Computed values

[PET-OMAD-S (machine-learned potential)] Mg3S2Se [Immm], (010)-oriented surface, thickness t = 5.3 Å: surface energy = 0.4 J/m2
[HSE06] NiMg2O3 [P-3m1], (11-20)-oriented surface, thickness t = 7.5 Å: surface energy = 2.3 J/m2
[HSE12s+SOC] InIr2Zr [I4/mmm], (100)-oriented surface, thickness t = 4.3 Å (remark: doubtful: it includes the strain energy of another functional's geometry): surface energy = 2.1 J/m2
[PBEsol] Al2PdPtLa [P4/nmm], (100)-oriented surface, thickness t = 8.7 Å: surface energy = 1.4 J/m2
[r2SCAN] Ni2WTiSi2 [P21/m], (100)-oriented surface, thickness t = 12.1 Å: surface energy = 2.8 J/m2
[HSE06] Cu2ScCaGe2 [P-3m1], (11-20)-oriented surface, thickness t = 6.3 Å (remark: doubtful: it includes the strain energy of another functional's geometry): surface energy = 1.4 J/m2
[HSE12s] SnNaF2Br [P21/m], (010)-oriented surface, thickness t = 6.1 Å (remark: doubtful: it includes the strain energy of another functional's geometry): surface energy = 0.2 J/m2
[SevenNet-l3i5 (machine-learned potential)] In2NiDy [Cmcm], (001)-oriented surface, thickness t = 7.4 Å: surface energy = 0.9 J/m2
[PBEsol] YCu2As2 [P-3m1], (11-20) surface, 8.1 Å film: surface energy = 1.0 J/m2
[optB88-vdW] In2RhLa [Cmcm], (001)-oriented surface, thickness t = 15.8 Å (remark: doubtful: it includes the strain energy of another functional's geometry): surface energy = 1.2 J/m2
[optPBE-vdW] K2CsCl3 [Immm], (010)-oriented surface, thickness t = 6.6 Å (remark: doubtful: it includes the strain energy of another functional's geometry): surface energy = 0.2 J/m2
[PET-MAD-S 1.6 (machine-learned potential)] Nb2Mg2O7 [C2/m], (110)-oriented surface, thickness t = 10.4 Å: surface energy = 0.7 J/m2